First-principles data

r²SCAN+rVV10 gives La2 O7 Zr2(110) surface (Fd-3m, No. 227) a surface energy σ of 1.54 J/m².
r2SCAN predicts that Cu6 Ge1(01-18) surface (R-3m, No. 166) has a surface energy σ of 1.47 J/m².